compound & system & method & remark & E$_B$(Al 2p) relative to the Si VBM, calibrated with one experimental line [eV] \\
\hline
Al-doped HfO$_2$/SiO$_2$/Si(001) & Al atom (bonded to 4 O at 1.73 to 1.82 Å; 0.9 Å into the amorphous HfO2 from the SiO2/HfO2 interface nearest the channel's lower face) in a stack & HSE06 ΔSCF & atoms' shifts narrowly missed their lab check; one small model of the interface & 75.70 \\